Task: estimate the RPBE result for HBr adsorbed on bare Ru(0001) (coverage 0.99 per nm², intact) (remark: the same calculation in r2SCAN+rVV10 missed its lab check; at best metastable, as a reacted form is lower in r2SCAN+rVV10).
Answer: adsorption energy (negative if bound) -0.01 eV

Q: What does r²SCAN+rVV10 give for H2 adsorbed on bare monoclinic HfO2(-111) (coverage 0.76 per nm², intact)?
A: The adsorption energy (negative if bound) is -0.21 eV.

Q: What does rev-vdW-DF2 give for Hf(NEtMe)4 adsorbed on bare NiSi(010), in the setting Pnma, whose b is the shortest axis (adsorbed as the whole molecule, 0.44 per square nanometre) (remark: not checked against measurements; the thin slab distorts; the surface is metastable, as it has a lower form)?
A: The adsorption energy (negative if bound) is -2.59 eV.

Task: estimate the optB88-vdW//rev-vdW-DF2 result for atomic Br adsorbed on Mo(321) (remark: the same calculation in rev-vdW-DF2 missed its lab check).
Answer: adsorption energy (negative if bound) -4.24 eV and formation energy (against HBr(g) and H2(g)) -2.61 eV

Task: estimate the rev-vdW-DF2//r²SCAN+rVV10 result for SF6 adsorbed on amorphous SiO2 with 4.1 OH per nm² (coverage 0.69 per nm², intact) (remark: the same calculation in r2SCAN+rVV10 missed its lab check; one small patch, and a learned potential made the glass; the surface is metastable, as it has a lower form).
Answer: adsorption energy (negative if bound) -0.32 eV

Task: estimate the RPBE-D3//r²SCAN+rVV10 result for O2 adsorbed on a free monolayer of MoS2, with one top S in 16 missing (coverage 0.72 per nm², intact) (remark: not checked against measurements).
Answer: adsorption energy (negative if bound) -1.57 eV

Q: What does ωB97M-V//r²SCAN+rVV10 give for Hf(NEtMe)4 adsorbed on Si(100)-(2×1), with one OH and one H on each dimer, and every OH on the same side of the row (coverage 0.42 per nm², intact) (remark: not checked against measurements; at best metastable, as a reacted form is lower in r2SCAN+rVV10)?
A: The adsorption energy (negative if bound) is -1.06 eV.

Task: estimate the vdW-DF2 result for HCOOH adsorbed on bare CoSi2(111), ending in a Si-Co-Si trilayer (coverage 0.91 per nm², intact) (remark: not checked against measurements; at best metastable, as a reacted form is lower in r2SCAN+rVV10).
Answer: adsorption energy (negative if bound) -0.25 eV

Q: What does r²SCAN+rVV10 give for ZrCl4 adsorbed on Si0.5Ge0.5(100), with OH on each dimer's Si and H on its Ge, on alternate sides of the row (coverage 0.82 per nm², intact) (remark: not checked against measurements; one random arrangement of the alloy)?
A: The adsorption energy (negative if bound) is -1.21 eV.

Task: estimate the RPA@PBEsol//r²SCAN+rVV10 result for HF on clean GaAs(110) (adsorbed as the whole molecule, 0.74 per square nanometre) (remark: not checked against measurements).
Answer: adsorption energy (negative if bound) -0.35 eV

Q: What does rev-vdW-DF2 give for N2H4 adsorbed on Rh(111) with an Cl precoverage of 6.0 nm⁻² (supercell area of 1.01 nm²) (remark: this method missed its lab check on clean surfaces)?
A: The adsorption energy (negative if bound) is -1.78 eV and the change in adsorption energy from the clean surface (positive if weaker) is -0.22 eV.

Q: What does rev-vdW-DF2 give for SiH2(NEt2)2 adsorbed on TiN(111), with a full layer of O in the places of the next N, and H on one O in three (adsorbed as the whole molecule, 0.62 per square nanometre) (remark: not checked against measurements; an idealized termination; at best metastable, as a reacted form is lower in r2SCAN+rVV10)?
A: The adsorption energy (negative if bound) is -0.99 eV.

Task: estimate the RPBE result for the H2O adsorption complex on clean Cu(111) (adsorbed as the whole molecule, 1.14 per square nanometre) (remark: the same calculation in r2SCAN+rVV10 missed its lab check).
Answer: adsorption energy (negative if bound) -0.03 eV

Task: estimate the HSE06-D3//r²SCAN+rVV10 result for NMe3 adsorbed on fluorinated α-Al2O3(0001), with 15.3 bridging F per nm² (adsorbed as the whole molecule, 0.73 per square nanometre) (remark: not checked against measurements).
Answer: adsorption energy (negative if bound) -0.45 eV

Task: estimate the r²SCAN+rVV10//rev-vdW-DF2 result for Al(CH3)2Br adsorbed on the Al-terminated Al3Ti(110) surface (remark: the same calculation in rev-vdW-DF2 missed its lab check; an adsorbate has partly split; some starts fell apart, so it may be short-lived).
Answer: adsorption energy (negative if bound) -1.22 eV and formation energy (against Al(s), HBr(g), CH4(g) and H2(g)) -1.00 eV

Task: estimate the rev-vdW-DF2 result for AlH3(N(CH3)3) adsorbed on Ir(111) precovered with 11.6 F per nm² (supercell area of 1.03 nm²) (remark: this method missed its lab check on clean surfaces; it may split as it lands).
Answer: adsorption energy (negative if bound) -6.66 eV